{"formula": "low-density amorphous InGaZnO4 (4.75 g/cm³)", "case": "O atom (bonded to 1 In, 1 Ga and 1 Zn; to 1 In, 1 Ga and 2 Zn without the defect; 2.38 Å from the defect) at an O vacancy (charge +2; the missing O was bonded to 2 In and 1 Zn; nearest metals In at 2.5 Å, Zn at 2.6 Å, In at 2.7 Å, Ga at 3.3 Å and Ga at 3.6 Å)", "xc": "LAK on r²SCAN geometries", "remark": "such values missed their lab check; a learned potential made the glass; the structure isn't a minimum in HSE06; includes a lasting rearrangement of the glass", "C_Q(¹⁷O) [MHz]": 3.70}